DFT results

Si32C16O48H32 supercell representing OSG (SiCOH) with one CH2 bridge per three oxygen bridges, reaction Si-O + CH3OH → Si-OCH3 + H-O of one molecule with one Si-O bond, one bond chosen for a low TS, 1.64 Å long, coordination 3 O + 1 C at the attacked Si and 2 Si at the leaving O, angle at that O 131° by r²SCAN+rVV10 (remark: the glass is a bond-switching model; the highest of 2 saddles; rough, as the saddle's unstable mode wasn't resolved) => zero-point energy correction to the transition-state energy relative to the free gas and the empty glass 0.01 eV
hydrogenated amorphous silicon carbide (SiC:H) with 42% H (modelled as Si40C44H60), reaction Si-CH3 + HBr → Si-Br + CH4 of one molecule with one Si-CH3 bond, at one 1.87 Å bond picked for a low transition state, with the attacked Si bonded to 1 H and 3 C, and the leaving C to 3 H and 1 Si at angles of 107°, 112° and 114° to the bond by r²SCAN+rVV10 (remark: the glass is a bond-switching model; a higher saddle may lie on the way) => zero-point energy correction to the transition-state energy relative to the free gas and the empty glass 0.04 eV
La2Si2O7 (amorphous), reaction Si-O + NH3 → Si-NH2 + H-O of one molecule with one Si-O bond, one representative site: d(Si–O) = 1.61 Å, attacked Si neighbors 4 O, leaving O neighbors 1 Si + 2 La, ∠Si–O–X = 95°, 139° from this bond by r²SCAN+rVV10 (remark: a learned potential made the glass; other bonds change too; the attacked bond doesn't fully break) => zero-point energy correction to the transition-state energy relative to the free gas and the empty glass -0.01 eV, zero-point energy correction to the reaction energy (relative to the free gas and the empty glass) 0.11 eV
amorphous WO3, reaction W-O + NH3 → W-NH2 + H-O of one molecule with one W-O bond, at one 1.93 Å bond picked as typical, with the attacked W bonded to 6 O, and the leaving O to 2 W at an angle of 109° to the bond by r²SCAN+rVV10 (remark: a learned potential made the glass; its cells are open ones, with large voids; the attacked bond doesn't fully break) => zero-point energy correction to the transition-state energy relative to the free gas and the empty glass 0.00 eV, zero-point energy correction to the reaction energy (relative to the free gas and the empty glass) 0.10 eV
GeS2 (amorphous), reaction Ge-S + HCl → Ge-Cl + H-S of one molecule with one Ge-S bond, for one 2.35 Å Ge–S bond chosen for its low-energy transition state, attacked Ge coordinated by 2 S, leaving S by 2 Ge, Ge–S–Ge angle 83° by r²SCAN+rVV10 (remark: a learned potential made the glass; the attacked bond doesn't fully break) => zero-point energy correction to the transition-state energy relative to the free gas and the empty glass 0.01 eV, zero-point energy correction to the reaction energy (relative to the free gas and the empty glass) 0.06 eV